Computed values

Task: estimate the r²SCAN+U+rVV10 result for Li2MnF4 (space group C2/c).
Answer: density ρ 3.23 g cm⁻³ and formation energy with respect to competing phases 41 meV atom⁻¹

Task: estimate the r²SCAN+rVV10 result for As2 Si1 (space group Fmm2).
Answer: density ρ 4.53 g cm⁻³, formation energy with respect to competing phases 132 meV atom⁻¹, atomisation energy per atom 3.62 eV atom⁻¹ and DOS(EF) 0.14 per eV per atom
In experiments on As2 Si1 (Pbam), the density is 4.3 g/cm³.

Task: estimate the r²SCAN+rVV10 result for B1 Br2 H4 Y1 (space group I222).
Answer: density ρ 3.29 g cm⁻³ and atomisation energy per atom 3.78 eV atom⁻¹

Task: estimate the r²SCAN result for C3 O1 Zr4 (space group Pm-3m).
Answer: density ρ 6.78 g cm⁻³, formation energy with respect to competing phases 42 meV atom⁻¹, atomisation energy per atom 7.55 eV atom⁻¹ and DOS(EF) 0.24 per eV per atom